Within HSE06, interstitial H next to interstitial H in monoclinic HfO2 (P21/c) (charge +1, spin 1/2, about C1 symmetry, nucleus: H with 1 O at 0.98 Å and 1 Hf at 2.37 Å, part of the defect, 2.37 Å from the atom with the most spin) (remark: this charge is never the stable one) is found to have an isotropic ¹H hyperfine coupling a of 6.93 MHz, an axial ¹H hyperfine coupling b (A∥ = a + 2b) of 2.08 MHz, a net spin on the atom (in its Voronoi cell) of 0.011 electrons and a net s spin on the atom (in its PAW sphere) of 0.002 electrons.
A vacancy of Al next to interstitial H in wurtzite AlN (P63mc) (charge -1, spin 1/2, about Cs symmetry, nucleus: H with 1 N at 1.03 Å, part of the defect, 2.65 Å from the atom with the most spin) was studied in DD-PBE0 on HSE06 geometries, where its isotropic ¹H hyperfine coupling a equals 0.79 MHz, its axial ¹H hyperfine coupling b (A∥ = a + 2b) equals 3.85 MHz and its net spin on the atom (in its Voronoi cell) equals 0.005 electrons.